formula & symmetry & case & method & result \\
\hline
TiWTaC3 & Pm & neutral Ti vacancy (site 1 of 2), 24-atom cell & DFT (PBEsol) & density of states N(E) averaged over approximately EF ± 0.4 eV 0.294 states/eV per atom \\
(100)-oriented orthorhombic ordered PtGe0.5Si0.5 surface & Pmn21, No. 31 & 5.5 Å film & DFT (PBEsol) & E_surf 1.5 J/m2 \\